Calculations on RbBeCrS3 in Cmcm with r2SCAN shifted to the HSE06 gap yield a refractive index at 589 nm (along a) of 2.68, a refractive index at 589 nm (along b) of 2.33 and a refractive index at 589 nm (along c) of 2.80.